First-principles data

When (10$\bar{1}$0) cleavage through a layer of interstitial N in AlN (aluminium nitride) in No. 186 (WZ phase, 1.62 N nm⁻² or 1 per 4 primitive (1×1) cells of the plane, net charge q = 0, cleavage between atomic layers separated by 1.79 Å, each half ending in both Al and N) is calculated with r2SCAN+rVV10 on r2SCAN geometries (remark: not checked against measurements), the change in the rigid work of separation per N atom (from the pure crystal's) is -0.03 eV, the peak traction (in rigid separation, estimated at r2SCAN's peak opening) is 45.6 GPa and the relative change in the peak traction (from the pure crystal's, estimated at r2SCAN's peak opening) is 0.6 %. We ran r2SCAN-D4//ωB97X-D3(BJ) on the gas-phase EI fragmentation AlH$_3$(AsH$_3$) + e⁻ → [AlH$_2$(AsH$_3$)]⁺ + H + 2e⁻ (remark: not checked against measurements) and found that its thermochemical threshold energy at 0 K is 9.52 eV.